First-principles data

Calculations on the NiSnSb2 (11-20) surface [R3m] (slab thickness = 8.3 Å) with PBE yield a vacuum work function of 4.5 eV.
With MACE-MPA-0+D3(BJ) (machine-learned potential), we obtain for an isolated sheet of Ga2TeSe [P3m1] (3 ML) a cleavage energy of 0.4 J/m^2.
With PBEsol, we obtain for Ca3GeO [Imma] a formation energy per atom of -1.6 eV atom⁻¹.
With revTPSS, we obtain for InGaTe2 [R-3m] a D(E) averaged from about 0.4 eV below to about 0.4 eV above E_F of 0.406 states/eV per atom.